DFT results

r2SCAN with HSE06 band edges predicts that CaIr on amorphous Al2O3 (remark: a learned potential made the glass; doubtful) has a Schottky barrier height for holes of 5.03 eV.
r2SCAN with HSE06 band edges gives the Re₃Hf/Al₂O₃ interface (remark: a learned potential made the glass; doubtful) a Schottky barrier height for holes of 4.42 eV.
r2SCAN with hybrid band edges predicts that the GaN–Si₀.₇B₀.₃O₁.₈₅ interface (remark: a learned potential made the glass) has a hole barrier height of 2.83 eV.
r2SCAN with HSE06 band edges gives the AuCr/HfO₂ interface (remark: a learned potential made the glass; doubtful) a Schottky barrier height for holes of 3.65 eV.
r2SCAN+rVV10 with HSE06 band edges predicts that a film of Ti₈C₅(011̄2) on PbS(100) (remark: this method failed a lab check: a barrier's change between two metals on one substrate) has a Schottky barrier height for holes of 0.859 eV.
r2SCAN with HSE06 band edges gives the Pd₃Ta/Al₂O₃ interface (remark: a learned potential made the glass; doubtful) a Schottky barrier height for holes of 3.84 eV.
r2SCAN with HSE06 band edges predicts that the HfLa/HfSiO₄ interface (remark: a learned potential made the glass; doubtful) has a Schottky barrier height for holes of 5.07 eV.
r2SCAN+rVV10 with HSE06 band edges predicts that monolayer PbI₂/In(101) (remark: this method failed a lab check: a barrier's change between two contacts, against spectra) has a Schottky barrier height for holes of 2.84 eV.
r2SCAN with HSE06 band edges gives the BaBi/SiO₂ interface (remark: a learned potential made the glass; doubtful) a Schottky barrier height for holes of 6.17 eV.
r2SCAN with HSE06 band edges predicts that CaSb on amorphous SiO2 (remark: a learned potential made the glass; doubtful) has a Schottky barrier height for holes of 5.86 eV.
r2SCAN with HSE06 band edges gives the Ir₃Hf/ZrO₂ interface (remark: a learned potential made the glass; doubtful) a Schottky barrier height for holes of 3.47 eV.
r2SCAN with hybrid band edges predicts that the GaN–Al₀.₇La₀.₃O₁.₅ interface (remark: a learned potential made the glass) has a hole barrier height of 0.891 eV.
r2SCAN with HSE06 band edges predicts that the TaN/ZrO₂ interface (remark: a learned potential made the glass; doubtful) has a Schottky barrier height for holes of 4.10 eV.
r2SCAN with HSE06 band edges predicts that the Ru/ZrO₂ interface (remark: a learned potential made the glass; doubtful) has a Schottky barrier height for holes of 3.50 eV.
r2SCAN with hybrid band edges predicts that amorphous Al0.5Ta0.5O1.22N0.52 on GaN (remark: a learned potential made the glass) has a hole barrier height of 0.148 eV.
r2SCAN with HSE06 band edges gives the CaSi/HfSiO₄ interface (remark: a learned potential made the glass; doubtful) a Schottky barrier height for holes of 5.11 eV.
r2SCAN with HSE06 band edges gives the HfZr/Al₂O₃ interface (remark: a learned potential made the glass; doubtful) a Schottky barrier height for holes of 4.67 eV.
r2SCAN with HSE06 band edges gives IrTa on amorphous Al2O3 (remark: a learned potential made the glass; doubtful) a Schottky barrier height for holes of 4.28 eV.
r2SCAN with HSE06 band edges gives NiTl on amorphous HfO2 (remark: a learned potential made the glass; doubtful) a Schottky barrier height for holes of 3.91 eV.
r2SCAN with HSE06 band edges predicts that the Ca₃Pt/SiO₂ interface (remark: a learned potential made the glass; doubtful) has a Schottky barrier height for holes of 6.33 eV.
r2SCAN with HSE06 band edges gives the Rh₃Ta/Al₂O₃ interface (remark: a learned potential made the glass; doubtful) a Schottky barrier height for holes of 3.81 eV.
r2SCAN with HSE06 band edges predicts that the CoIn/HfSiO₄ interface (remark: a learned potential made the glass; doubtful) has a Schottky barrier height for holes of 4.44 eV.
r2SCAN with HSE06 band edges gives the Sr₃Au/ZrO₂ interface (remark: a learned potential made the glass; doubtful) a Schottky barrier height for holes of 4.42 eV.
r2SCAN with HSE06 band edges predicts that Hf3Y on amorphous ZrO2 (remark: a learned potential made the glass; doubtful) has a Schottky barrier height for holes of 4.30 eV.
r2SCAN with HSE06 band edges gives the V₃Al/Al₂O₃ interface (remark: a learned potential made the glass; doubtful) a Schottky barrier height for holes of 4.61 eV.
r2SCAN with hybrid band edges predicts that the 4H-SiC–Ba₀.₆Si₀.₄O₁.₄ interface (remark: a learned potential made the glass) has a hole barrier height of 2.07 eV.
r2SCAN with HSE06 band edges predicts that the PtRu/HfO₂ interface (remark: a learned potential made the glass; doubtful) has a Schottky barrier height for holes of 3.10 eV.
r2SCAN with hybrid band edges gives amorphous Si0.7Mg0.3O1.7 on GaN (remark: a learned potential made the glass) a hole barrier height of 1.56 eV.
r2SCAN with hybrid band edges gives the GaN–BTaO₄ interface (remark: a learned potential made the glass) a hole barrier height of 1.66 eV.
r2SCAN with HSE06 band edges gives the La/Al₂O₃ interface (remark: a learned potential made the glass; doubtful) a Schottky barrier height for holes of 4.90 eV.
r2SCAN with HSE06 band edges gives the Be₃Hf/HfO₂ interface (remark: a learned potential made the glass; doubtful) a Schottky barrier height for holes of 4.15 eV.
r2SCAN with HSE06 band edges predicts that the PtTa/Al₂O₃ interface (remark: a learned potential made the glass; doubtful) has a Schottky barrier height for holes of 4.07 eV.